Formula, Space group, Case, Theory, Remark, Engineering shear strain at peak shear stress [%]
gallium mononitride, "P6_3mc, #186", "wurtzite phase, under pure shear stress on the (11-22) plane in the [11-2-3] direction", RPBE, not checked against measurements, 24.5